dissociative electron capture by gaseous Zr(SiH3)Cl3 to give Zr(SiH3)Cl2 + Cl⁻ by PBE0-D3(BJ)//ωB97X-D3(BJ) (remark: not checked against measurements) → minimum energy thermochemically required for the reaction at 0 K 1.58 eV
gas-phase dissociative electron attachment e⁻ + MgCpBr → MgBr + Cp⁻ by CCSD(T)//ωB97X-D3(BJ) (remark: not checked against measurements) → minimum energy thermochemically required for the reaction at 0 K 1.85 eV
appearance of H⁺ from gaseous CHI under electron impact (co-products: CI + 2 e⁻) by r2SCAN-D4//ωB97X-D3(BJ) (remark: a ground state's spin is unsure) → minimum energy thermochemically required for the reaction at 0 K 16.90 eV
dissociative electron capture by gaseous ZnFCl to give ZnCl + F⁻ by B2GP-PLYP-D3(BJ)//ωB97X-D3(BJ) (remark: not checked against measurements) → minimum energy thermochemically required for the reaction at 0 K 1.76 eV
gas-phase DEA reaction YI2 + e⁻ → YI⁻ + I by CCSD(T)//ωB97X-D3(BJ) (remark: not checked against measurements; includes a large, rough spin-orbit shift) → minimum energy thermochemically required for the reaction at 0 K 2.61 eV
the gas-phase dissociative electron attachment e⁻ + InBr3(NCMe) → InBr2(NCMe) + Br⁻, NCMe: acetonitrile by r2SCAN-D4//ωB97X-D3(BJ) (remark: not checked against measurements) → minimum energy thermochemically required for the reaction at 0 K 0.05 eV
electron-induced dipolar dissociation of gaseous RuO2F into O⁻ and RuOF⁺ by r2SCAN-D4//ωB97X-D3(BJ) (remark: not checked against measurements) → minimum energy thermochemically required for the reaction at 0 K 13.08 eV
dissociative ionization of gaseous Ge(OH) by electron impact yielding Ge⁺ + OH + 2 e⁻ by ωB97M-V//ωB97X-D3(BJ) (remark: not checked against measurements) → minimum energy thermochemically required for the reaction at 0 K 11.86 eV
the gas-phase dissociative ionization e⁻ + TaCl4(NEtMe) → TaCl4⁺ + NEtMe + 2 e⁻ by B2GP-PLYP-D3(BJ)//ωB97X-D3(BJ) (remark: not checked against measurements) → minimum energy thermochemically required for the reaction at 0 K 10.52 eV
dissociative electron capture by gaseous VS2 to give VS + S⁻ by B2GP-PLYP-D3(BJ)//ωB97X-D3(BJ) (remark: not checked against measurements; spin-contaminated) → minimum energy thermochemically required for the reaction at 0 K 2.20 eV
gas-phase ion-pair formation e⁻ + TiCpMe3 → TiMe3⁺ + Cp⁻ + e⁻ by PBE0-D3(BJ)//ωB97X-D3(BJ) (remark: not checked against measurements) → minimum energy thermochemically required for the reaction at 0 K 8.83 eV
the gas-phase dissociative ionization e⁻ + AlF3(NHMe2) → AlF2(NHMe2)⁺ + F + 2 e⁻ by PBE0-D3(BJ)//ωB97X-D3(BJ) (remark: not checked against measurements) → minimum energy thermochemically required for the reaction at 0 K 12.99 eV
the gas-phase dissociative electron attachment e⁻ + CrOBr2 → CrBr2⁻ + O by ωB97M-V//ωB97X-D3(BJ) (remark: not checked against measurements; unsure, as CCSD(T) disagrees) → minimum energy thermochemically required for the reaction at 0 K 1.58 eV
gas-phase dissociative ionization e⁻ + Ru(allyl)Br(CO)3 → Ru(allyl)(CO)3⁺ + Br + 2 e⁻ by PBE0-D3(BJ)//ωB97X-D3(BJ) (remark: not checked against measurements) → minimum energy thermochemically required for the reaction at 0 K 9.75 eV
the gas-phase dissociative electron attachment e⁻ + GaMe2(SiMe3) → GaMe2⁻ + SiMe3 by B2GP-PLYP-D3(BJ)//ωB97X-D3(BJ) (remark: not checked against measurements) → minimum energy thermochemically required for the reaction at 0 K 2.02 eV
the gas-phase ion-pair formation e⁻ + BH2Et → BH2⁻ + C2H5⁺ + e⁻ by PBE0-D3(BJ)//ωB97X-D3(BJ) (remark: not checked against measurements; a ground state's spin is unsure) → minimum energy thermochemically required for the reaction at 0 K 12.00 eV
gas-phase ion-pair formation e⁻ + SiMe2(NHtBu) → SiMe2⁻ + NHtBu⁺ (rearranged) + e⁻ by PBE0-D3(BJ)//ωB97X-D3(BJ) (remark: not checked against measurements) → minimum energy thermochemically required for the reaction at 0 K 7.65 eV
ionizing electron–SiH(SH) collision in the gas phase that yields the SiH cation, a neutral SH fragment and 2 free electrons by PBE0-D3(BJ)//ωB97X-D3(BJ) (remark: not checked against measurements) → minimum energy thermochemically required for the reaction at 0 K 11.89 eV
the gas-phase dissociative electron attachment e⁻ + MeNH2 → NHMe + H⁻, parent molecule: methylamine by r2SCAN-D4//ωB97X-D3(BJ) (remark: not checked against measurements) → minimum energy thermochemically required for the reaction at 0 K 3.29 eV
gas-phase dissociative electron attachment e⁻ + SiF3(StBu) → SiF3⁻ + StBu by ωB97M-V//ωB97X-D3(BJ) (remark: not checked against measurements) → minimum energy thermochemically required for the reaction at 0 K 1.60 eV
the gas-phase dissociative electron attachment e⁻ + RuFCl → RuF⁻ + Cl by ωB97M-V//ωB97X-D3(BJ) (remark: not checked against measurements) → minimum energy thermochemically required for the reaction at 0 K 2.98 eV
dissociative electron capture by gaseous YOBr to give YBr + O⁻ by ωB97M-V//ωB97X-D3(BJ) (remark: not checked against measurements) → minimum energy thermochemically required for the reaction at 0 K 5.12 eV
the gas-phase dissociative ionization e⁻ + TaF2(NH2) → TaF2⁺ + NH2 + 2 e⁻ by B2GP-PLYP-D3(BJ)//ωB97X-D3(BJ) (remark: not checked against measurements) → minimum energy thermochemically required for the reaction at 0 K 12.60 eV
the gas-phase dissociative ionization e⁻ + TaF4(NCO) → TaF4 + NCO⁺ + 2 e⁻ by B2GP-PLYP-D3(BJ)//ωB97X-D3(BJ) (remark: not checked against measurements) → minimum energy thermochemically required for the reaction at 0 K 16.50 eV
gas-phase ion-pair formation e⁻ + WOF4(NHMe2) → WOF4⁻ + HNMe2⁺ + e⁻ by B2GP-PLYP-D3(BJ)//ωB97X-D3(BJ) (remark: not checked against measurements) → minimum energy thermochemically required for the reaction at 0 K 7.20 eV
gas-phase dissociative ionization e⁻ + LaCp3 → LaCp2 + Cp⁺ + 2 e⁻ by B2GP-PLYP-D3(BJ)//ωB97X-D3(BJ) (remark: not checked against measurements) → minimum energy thermochemically required for the reaction at 0 K 12.61 eV
gas-phase dissociative ionization e⁻ + Si(NMe2)3(NEtMe) → Si(NMe2)3 + NEtMe⁺ (rearranged) + 2 e⁻ by r2SCAN-D4//ωB97X-D3(BJ) (remark: not checked against measurements) → minimum energy thermochemically required for the reaction at 0 K 9.16 eV
gas-phase DI channel e⁻ + CoFCl2 → 2e⁻ + CoFCl⁺ + Cl by r2SCAN-D4//ωB97X-D3(BJ) (remark: not checked against measurements) → minimum energy thermochemically required for the reaction at 0 K 12.82 eV
gas-phase DI channel e⁻ + AlBr3 → 2e⁻ + AlBr2⁺ + Br by ωB97M-V//ωB97X-D3(BJ) (remark: not checked against measurements) → minimum energy thermochemically required for the reaction at 0 K 11.65 eV
the gas-phase dissociative ionization e⁻ + TeF5 → TeF4 + F⁺ + 2 e⁻ by ωB97M-V//ωB97X-D3(BJ) (remark: not checked against measurements) → minimum energy thermochemically required for the reaction at 0 K 19.10 eV
gas-phase dissociative electron attachment e⁻ + Zn(OtBu)2 → Zn(OtBu) + OtBu⁻ by r2SCAN-D4//ωB97X-D3(BJ) (remark: not checked against measurements) → minimum energy thermochemically required for the reaction at 0 K 1.82 eV
appearance of F⁺ from gaseous SiFClBr under electron impact (co-products: SiClBr + 2 e⁻) by PBE0-D3(BJ)//ωB97X-D3(BJ) (remark: not checked against measurements) → minimum energy thermochemically required for the reaction at 0 K 22.06 eV